Calculated properties

When the (10-2) surface of Cu4AlSi in P2_1/m is calculated with r2SCAN, the γ_surf is 1.2 J/m².
We ran r2SCAN on BaBi3O4SeI in Pm and found that its atomic volume is 23 Å³ per atom.
When kappa-Ga2O3 in Pna21 is calculated with r2SCAN, the E_form is -2.1 eV/atom. In experiments on Ga2O3 (β, monoclinic, C2/m), the formation enthalpy is -1089.1 kJ/mol.
We ran r2SCAN+rVV10 on Ge3Sb4Te3 in R3m and found that its magnetic moment per atom is 0.0 μ_B/atom.